DFT results

## monoclinic Ta₂ZrHf₃N₆ [C2]
DFT (r2SCAN) results
mean bond length at the Hf site for 6-fold coordination: 2.231 Å
mean bond length at the Zr site for 6-fold coordination: 2.285 Å

## monoclinic Ti₃Zr₂HfN₆ [C2/m]
DFT (r2SCAN) results
mean bond length at the Hf site for 6-fold coordination: 2.226 Å
mean bond length at the Zr site for 6-fold coordination: 2.256 Å

## monoclinic PtHf₂Se₃STe₂ [Cm]
r²SCAN+D3(BJ) results
mean bond length at the Hf site for 6-fold coordination: 2.741 Å

## monoclinic ZrHfLa₂N₂O₄ [C2]
DFT (r2SCAN) results
mean bond length at the Hf site for 6-fold coordination: 2.123 Å
mean bond length at the Zr site for 6-fold coordination: 2.143 Å